{"formula": "WOCl2 adsorbed on Si-terminated tetragonal WSi2(112)", "xc": "rev-vdW-DF2", "remark": "some starts fell apart, so it may be short-lived", "length of the W–O bond in the adsorbed state [Å]": 2.07}